First-principles data

| Compound | Space group | Functional | ΔE_mix vs. Pnma SrY2O4 and Pnma SrSc2O4 [meV/atom] |
|---|---|---|---|
| Sr4Y3Sc5O16 | Pm | SevenNet-l3i5 (machine-learned potential) | 16.52 |